CaCu8As4 (I4/m), neutral copper interstitial (Cu_i), 26-atom cell, from the pure elements; r2SCAN; formation enthalpy 0.9 eV
Sr2CdPAs (Cmc21), (100) face, 8.7 Å film; PBEsol; ionisation energy 3.7 eV
YAg9Bi2 (P-1), neutral missing bismuth atom (v_Bi), 36-atom cell; PBEsol; average DOS within approximately ±0.4 eV of the Fermi level 0.421 states/eV per atom
Zr2InGa2 (P4/mbm), gallium-site germanium (Ge_Ga), 1 in 12; HSE06; average DOS within approximately ±0.4 eV of the Fermi level 0.392 states/eV per atom
TaNb2Mo3 (P4/mmm), (110) face, 9.0 Å film; PBEsol; E_surf 2.9 J/m²
ordered Mg0.5Cd0.25Zn0.25Se (I-42m), (100) face, 8.9 Å film; HSE06; E_surf 1.1 J/m²
Co3Cu4 (R-3m), copper-site nickel (Ni_Cu) (next to 6 Co and 6 Cu), 25% Ni; r2SCAN; average DOS within approximately ±0.4 eV of the Fermi level 0.726 states/eV per atom; spin polarisation near the Fermi level -62.05 %; total spin magnetic moment of the cell 6.131 μ_B; highest spin moment of any atom 1.946 μ_B
MgO2 (Pa-3), (110) surface, 3.4 Å film; HISS; ionisation energy 7.8 eV
RbAg2Cl3 (Immm), (100) face, 8.5 Å film; LDA (remark: doubtful: it includes the strain energy of another functional's geometry); E_surf 0.3 J/m²
Au2Ag (I41/amd), neutral missing silver atom (v_Ag), 24-atom cell, Au-rich; PET-MAD-S 1.6 (machine-learned potential); formation enthalpy 0.6 eV
CaPd2Sb (Pnma), (001) surface, 9.1 Å film; HSE06; work function φ 4.0 eV
Ga2AlN2P (Imm2), neutral aluminum-on-phosphorus antisite defect (Al_P), 30-atom cell; mBEEF; calculated max. energy gap near E_F 0.988 eV; calculated E_LUMO − E_HOMO 0.988 eV